Computed values

We ran rev-vdW-DF2 on the carbon-depositing step CNH2* → NH2* + C* on the (111) face of copper and found that its dTS(C-N), breaking bond is 2.15 Å, its ν‡ (magnitude of the imaginary frequency, fixed slab) is 337 cm⁻¹, its net Bader charge of the adsorbate at the transition state is -0.75 e and its zero-point energy contribution to the forward activation barrier is -0.06 eV.
When the reaction CN* → C* + N* on Ni-terminated δ-Ni2Si(100) (axes b < a < c) is calculated with rev-vdW-DF2 (remark: the surface itself rearranges; a much lower path may exist), the dTS(C-N), breaking bond is 1.94 Å, the ν‡ (magnitude of the imaginary frequency, fixed slab) is 152 cm⁻¹, the net Bader charge of the adsorbate at the transition state is -1.99 e and the zero-point energy contribution to the forward activation barrier is -0.05 eV.
We ran rev-vdW-DF2 on CH3N(a) → CH3(a) + N(a) on the Mo(321) facet and found that its dTS(C-N), breaking bond is 1.95 Å, its ν‡ (magnitude of the imaginary frequency, fixed slab) is 593 cm⁻¹, its net Bader charge of the adsorbate at the transition state is -1.17 e and its zero-point energy contribution to the forward activation barrier is -0.11 eV.
We ran rev-vdW-DF2 on the surface reaction CN(ads) → C(ads) + N(ads) on Ru(0001) with CN preadsorbed at a coverage of 3.9 nm⁻² (1.02 nm² cell) and found that its dTS(C-N), breaking bond is 1.83 Å, its ν‡ (magnitude of the imaginary frequency, fixed slab) is 446 cm⁻¹, its net Bader charge of the adsorbate at the transition state is -1.11 e and its zero-point energy contribution to the forward activation barrier is -0.07 eV.